Simulation summary

[r2SCAN+rVV10] initially bare ZrN(100), after adsorbing 4.8 I per nm², 0.84 nm² cell (remark: from a provisional projection): mean I-Zr ICOHP for added I bonded to 1 Zr = -4.07 eV, average I–Zr ICOBI of added I atoms coordinated to 1 Zr = 0.90